Task: estimate the harmonic transition-state theory on RPBE//rev-vdW-DF2 result for SiH₂F* → SiHF* + H* on Mo(110).
Answer: log10 of the forward rate constant in s⁻¹ (200 °C) 11.3, log10 of the forward rate constant in s⁻¹ (300 °C) 11.6, log10 of the forward rate constant in s⁻¹ (400 °C) 11.7 and log10 of the backward rate constant in s⁻¹ (300 °C, per site at unit coverages) 8.5

Task: estimate the harmonic transition-state theory on rev-vdW-DF2 result for the splitting of an adsorbed NHNH molecule into 2 NH adspecies on Ru(101̄1) (remark: this method missed its lab check on barriers).
Answer: log10 of the forward rate constant in s⁻¹ (200 °C) 7.9, log10 of the forward rate constant in s⁻¹ (300 °C) 8.9, log10 of the forward rate constant in s⁻¹ (400 °C) 9.6, log10 of the backward rate constant in s⁻¹ (300 °C, per site at unit coverages) -7.7 and log10 of the reaction probability per collision from the gas (300 °C) 0.0

Task: estimate the harmonic transition-state theory on rev-vdW-DF2 result for the reaction Al(CH3CH(CH2)CH3)3* + Ti(N(CH3)2)2Cl2* → Al(CH3CH(CH2)CH3)3Cl* + Ti(N(CH3)2)2Cl* on Al-terminated γ-TiAl(110) (remark: this method missed its lab check on barriers).
Answer: log10 of the forward rate constant in s⁻¹ (200 °C, per site at unit coverages) 8.8, log10 of the forward rate constant in s⁻¹ (300 °C, per site at unit coverages) 9.7, log10 of the forward rate constant in s⁻¹ (400 °C, per site at unit coverages) 10.4 and log10 of the backward rate constant in s⁻¹ (300 °C, per site at unit coverages) 7.6

Q: What does harmonic transition-state theory on RPBE//rev-vdW-DF2 give for dissociation of adsorbed W(CH₃NCH₂) into W* and CH₃NCH₂* on W(110)?
A: The log10 of the forward rate constant in s⁻¹ (200 °C) is 8.2, the log10 of the forward rate constant in s⁻¹ (300 °C) is 9.1, the log10 of the forward rate constant in s⁻¹ (400 °C) is 9.8 and the log10 of the backward rate constant in s⁻¹ (300 °C, per site at unit coverages) is 5.7.

Task: estimate the harmonic transition-state theory on RPBE//rev-vdW-DF2 result for SiH₃CH₃(ads) → SiH₂CH₃(ads) + H(ads) on TiSi(210) (Si termination, b < c < a setting).
Answer: log10 of the forward rate constant in s⁻¹ (200 °C) 10.7, log10 of the forward rate constant in s⁻¹ (300 °C) 11.2, log10 of the forward rate constant in s⁻¹ (400 °C) 11.5, log10 of the backward rate constant in s⁻¹ (300 °C, per site at unit coverages) 10.0 and log10 of the reaction probability per collision from the gas (300 °C) -2.6

Q: What does harmonic transition-state theory on r2SCAN+rVV10//rev-vdW-DF2 give for the reaction HCl* → Cl* + H* on Si-terminated C49-TiSi2(021) (axes a < c < b) (remark: the same calculation in rev-vdW-DF2 missed its lab check on barriers)?
A: The log10 of the forward rate constant in s⁻¹ (200 °C) is 11.7, the log10 of the forward rate constant in s⁻¹ (300 °C) is 11.7, the log10 of the forward rate constant in s⁻¹ (400 °C) is 11.7, the log10 of the backward rate constant in s⁻¹ (300 °C, per site at unit coverages) is -3.1 and the log10 of the reaction probability per collision from the gas (300 °C) is -0.6.

Task: estimate the harmonic transition-state theory on r2SCAN+rVV10//rev-vdW-DF2 result for H loss from CH₃CH₂CH₂CH₃* to give CH₃CH₂CH₂CH₂* and H* on the Si-terminated (101̄1) facet of hexagonal-phase MoSi₂ (remark: the same calculation in rev-vdW-DF2 missed its lab check on barriers).
Answer: log10 of the forward rate constant in s⁻¹ (200 °C) -2.8, log10 of the forward rate constant in s⁻¹ (300 °C) -0.3, log10 of the forward rate constant in s⁻¹ (400 °C) 1.5, log10 of the backward rate constant in s⁻¹ (300 °C, per site at unit coverages) -3.7 and log10 of the reaction probability per collision from the gas (300 °C) -12.3

Q: What does harmonic transition-state theory on RPBE//rev-vdW-DF2 give for the reaction chain-C6* → 2 CCC* on Ir(111) (chain-C6: a chain of bare carbon atoms)?
A: The log10 of the forward rate constant in s⁻¹ (200 °C) is -11.4, the log10 of the forward rate constant in s⁻¹ (300 °C) is -7.2, the log10 of the forward rate constant in s⁻¹ (400 °C) is -4.2 and the log10 of the backward rate constant in s⁻¹ (300 °C, per site at unit coverages) is 1.0.

Task: estimate the harmonic transition-state theory on optB88-vdW//rev-vdW-DF2 result for the reaction Rh(EtCp)* → Rh(cyclo[C(CHCH3)CHCHCHCH])* + H* on Rh(111) (remark: the same calculation in rev-vdW-DF2 missed its lab check on barriers).
Answer: log10 of the forward rate constant in s⁻¹ (200 °C) 4.3, log10 of the forward rate constant in s⁻¹ (300 °C) 5.7, log10 of the forward rate constant in s⁻¹ (400 °C) 6.8 and log10 of the backward rate constant in s⁻¹ (300 °C, per site at unit coverages) 4.8

Task: estimate the harmonic transition-state theory on RPBE//rev-vdW-DF2 result for CH₃CH₂C(a) → CH₃CHC(a) + H(a) on the Al-terminated (110) face of Al₃Ti.
Answer: log10 of the forward rate constant in s⁻¹ (200 °C) 5.3, log10 of the forward rate constant in s⁻¹ (300 °C) 6.6, log10 of the forward rate constant in s⁻¹ (400 °C) 7.5 and log10 of the backward rate constant in s⁻¹ (300 °C, per site at unit coverages) 10.1

Q: What does harmonic transition-state theory on r2SCAN+rVV10//rev-vdW-DF2 give for I abstraction from adsorbed cyclo[C(CH₂CH₃)(SiI₃)CHCHCHCH] giving adsorbed cyclo[C(CH₂CH₃)(SiI₂)CHCHCHCH] and adsorbed I on Ni-terminated δ-Ni₂Si(100) (b < a < c setting) (remark: the same calculation in rev-vdW-DF2 missed its lab check on barriers)?
A: The log10 of the forward rate constant in s⁻¹ (200 °C) is 7.8, the log10 of the forward rate constant in s⁻¹ (300 °C) is 8.5, the log10 of the forward rate constant in s⁻¹ (400 °C) is 9.1, the log10 of the backward rate constant in s⁻¹ (300 °C, per site at unit coverages) is -16.2 and the log10 of the reaction probability per collision from the gas (300 °C) is 0.0.

Q: What does harmonic transition-state theory on rev-vdW-DF2 give for the reaction Ni(Me-amd)2* → Ni(Me-amd)* + Me-amd* on Al/Ni-terminated NiAl(110) (Me-amd: N,N'-dimethylacetamidinate) (remark: this method missed its lab check on barriers; the saddle has no imaginary mode on a rigid slab)?
A: The log10 of the forward rate constant in s⁻¹ (200 °C) is 8.2, the log10 of the forward rate constant in s⁻¹ (300 °C) is 9.0, the log10 of the forward rate constant in s⁻¹ (400 °C) is 9.5, the log10 of the backward rate constant in s⁻¹ (300 °C, per site at unit coverages) is 8.0 and the log10 of the reaction probability per collision from the gas (300 °C) is 0.0.

Q: What does harmonic transition-state theory on RPBE//rev-vdW-DF2 give for MoOI₄(a) → MoI₄(a) + O(a) on the Si-terminated (110) face of Mo₃Si?
A: The log10 of the forward rate constant in s⁻¹ (200 °C) is 7.3, the log10 of the forward rate constant in s⁻¹ (300 °C) is 8.3, the log10 of the forward rate constant in s⁻¹ (400 °C) is 9.0, the log10 of the backward rate constant in s⁻¹ (300 °C, per site at unit coverages) is 5.4 and the log10 of the reaction probability per collision from the gas (300 °C) is 0.0.

Q: What does harmonic transition-state theory on rev-vdW-DF2 give for splitting of Al(CH₃)₃* into co-products Al(CH₃)₂* and CH₃* on the (111) face of copper (remark: this method missed its lab check on barriers; only an estimate, as no saddle converged)?
A: The log10 of the forward rate constant in s⁻¹ (200 °C) is 10.6, the log10 of the forward rate constant in s⁻¹ (300 °C) is 11.0, the log10 of the forward rate constant in s⁻¹ (400 °C) is 11.3, the log10 of the backward rate constant in s⁻¹ (300 °C, per site at unit coverages) is 11.2 and the log10 of the reaction probability per collision from the gas (300 °C) is 0.0.

Task: estimate the harmonic transition-state theory on RPBE//rev-vdW-DF2 result for the reaction MoO(NH2)Cl3* → MoO(NH2)Cl2* + Cl* on Mo/N-terminated β-Mo2N(001).
Answer: log10 of the forward rate constant in s⁻¹ (200 °C) 11.4, log10 of the forward rate constant in s⁻¹ (300 °C) 11.7, log10 of the forward rate constant in s⁻¹ (400 °C) 11.9 and log10 of the backward rate constant in s⁻¹ (300 °C, per site at unit coverages) 6.0

Q: What does harmonic transition-state theory on optB88-vdW//rev-vdW-DF2 give for the reaction AlH(Cp)* → Al(Cp)* + H* on Al-terminated θ-CuAl2(001) (remark: the same calculation in rev-vdW-DF2 missed its lab check on barriers)?
A: The log10 of the forward rate constant in s⁻¹ (200 °C) is 10.3, the log10 of the forward rate constant in s⁻¹ (300 °C) is 10.7, the log10 of the forward rate constant in s⁻¹ (400 °C) is 11.0 and the log10 of the backward rate constant in s⁻¹ (300 °C, per site at unit coverages) is 12.3.

Task: estimate the harmonic transition-state theory on r2SCAN+rVV10//rev-vdW-DF2 result for the surface reaction Al(C₂H₅)F_ads → Al(C₂H₅)_ads + F_ads on IrAl(110), Al/Ir termination (remark: the same calculation in rev-vdW-DF2 missed its lab check on barriers).
Answer: log10 of the forward rate constant in s⁻¹ (200 °C) 2.1, log10 of the forward rate constant in s⁻¹ (300 °C) 4.1, log10 of the forward rate constant in s⁻¹ (400 °C) 5.4 and log10 of the backward rate constant in s⁻¹ (300 °C, per site at unit coverages) 11.7